Rb2PdVS4 (Fddd) / r²SCAN+rVV10 / number of 3p electrons per sulfur atom in filled states 4.7 / barycentre of the filled part of the S 3p band referenced to the Fermi energy -3.01 eV
Hf5Mn4Ir (P4/mmm) / DFT-r2SCAN / number of 5d electrons per hafnium atom in filled states 3.1 / barycentre of the filled part of the Hf 5d band referenced to the Fermi energy -2.32 eV / number of 3d electrons per manganese atom in filled states 5.9 / barycentre of the filled part of the Mn 3d band referenced to the Fermi energy -1.78 eV / number of 5d electrons per iridium atom in filled states 8.0 / barycentre of the filled part of the Ir 5d band referenced to the Fermi energy -3.61 eV
RuCr2N (R3m) / DFT-r2SCAN / number of 3d electrons per chromium atom in filled states 4.8 / barycentre of the filled part of the Cr 3d band referenced to the Fermi energy -2.63 eV / number of 4d electrons per ruthenium atom in filled states 7.2 / barycentre of the filled part of the Ru 4d band referenced to the Fermi energy -2.76 eV / number of 2p electrons per nitrogen atom in filled states 4.1 / barycentre of the filled part of the N 2p band referenced to the Fermi energy -5.92 eV
Nb2Cr3Fe3Li4O16 (Cm) / r²SCAN+U / number of 3d electrons per iron atom in filled states 5.7 / barycentre of the filled part of the Fe 3d band referenced to the valence band edge Ev -6.33 eV / number of 3d electrons per chromium atom in filled states 4.1 / barycentre of the filled part of the Cr 3d band referenced to the valence band edge Ev -2.42 eV / number of 4d electrons per niobium atom in filled states 2.5 / barycentre of the filled part of the Nb 4d band referenced to the valence band edge Ev -5.00 eV
C14H12IN3O6 (P-1) / r²SCAN+rVV10 / number of 2p electrons per carbon atom in filled states 2.6 / barycentre of the filled part of the C 2p band referenced to the valence band edge Ev -5.74 eV / number of 1s electrons per hydrogen atom in filled states 0.6 / barycentre of the filled part of the H 1s band referenced to the valence band edge Ev -6.61 eV / number of 2p electrons per oxygen atom in filled states 4.4 / barycentre of the filled part of the O 2p band referenced to the valence band edge Ev -5.01 eV
C6H14N2O9 (C2/c) / r²SCAN+rVV10 / number of 2p electrons per carbon atom in filled states 2.2 / barycentre of the filled part of the C 2p band referenced to the valence band edge Ev -5.58 eV / number of 1s electrons per hydrogen atom in filled states 0.5 / barycentre of the filled part of the H 1s band referenced to the valence band edge Ev -6.31 eV / number of 2p electrons per oxygen atom in filled states 4.7 / barycentre of the filled part of the O 2p band referenced to the valence band edge Ev -3.42 eV
AlCo2Dy2 (Immm) / DFT-r2SCAN / number of 5d electrons per dysprosium atom in filled states 2.2 / barycentre of the filled part of the Dy 5d band referenced to the Fermi energy -2.14 eV / number of 3d electrons per cobalt atom in filled states 7.9 / barycentre of the filled part of the Co 3d band referenced to the Fermi energy -1.92 eV / number of 3p electrons per aluminum atom in filled states 2.4 / barycentre of the filled part of the Al 3p band referenced to the Fermi energy -2.52 eV
Nb5GaP2 (I4/mcm) / DFT-r2SCAN / number of 4d electrons per niobium atom in filled states 4.3 / barycentre of the filled part of the Nb 4d band referenced to the Fermi energy -2.76 eV / number of 4s electrons per gallium atom in filled states 1.1 / barycentre of the filled part of the Ga 4s band referenced to the Fermi energy -7.38 eV / number of 4p electrons per gallium atom in filled states 2.4 / barycentre of the filled part of the Ga 4p band referenced to the Fermi energy -2.77 eV